Computed values

Crystal	Space group	Functional	Result
La2Cu4AlGe3	P-4m2, tetragonal	r2SCAN meta-GGA	Bader partial charge averaged over La sites 1.52 e; Bader partial charge averaged over Cu sites -0.56 e; Bader partial charge averaged over Al sites 1.11 e; Bader partial charge averaged over Ge sites -0.64 e
La2Mg3Ag2	C2/m, monoclinic	r2SCAN meta-GGA	Bader partial charge averaged over La sites 1.21 e; Bader partial charge averaged over Mg sites 0.54 e; Bader partial charge averaged over Ag sites -2.01 e
SrAs2O6	P-31m, trigonal	r2SCAN meta-GGA	Bader partial charge averaged over Sr sites 1.72 e; Bader partial charge averaged over As sites 2.87 e; Bader partial charge averaged over O sites -1.24 e
MgMn2Au8	C2/m, monoclinic	r2SCAN meta-GGA	Bader partial charge averaged over Mg sites 1.65 e; Bader partial charge averaged over Mn sites 1.02 e; Bader partial charge averaged over Au sites -0.46 e
LaRh2GeSb	P4/nmm, tetragonal	r2SCAN meta-GGA	Bader partial charge averaged over La sites 1.58 e; Bader partial charge averaged over Rh sites -0.78 e; Bader partial charge averaged over Ge sites 0.00 e; Bader partial charge averaged over Sb sites -0.01 e
Sc3Ru4Ga	P4/mmm, tetragonal	r2SCAN meta-GGA	Bader partial charge averaged over Sc sites 1.48 e; Bader partial charge averaged over Ru sites -1.20 e; Bader partial charge averaged over Ga sites 0.37 e
ZrMnAu4	P4/mmm, tetragonal	r2SCAN meta-GGA	Bader partial charge averaged over Zr sites 1.80 e; Bader partial charge averaged over Mn sites 1.05 e; Bader partial charge averaged over Au sites -0.71 e
HgIn2NpBr6	R3, rhombohedral	r2SCAN+U	Bader partial charge averaged over Hg sites 0.01 e; Bader partial charge averaged over In sites 0.77 e; Bader partial charge averaged over Np sites 2.16 e; Bader partial charge averaged over Br sites -0.62 e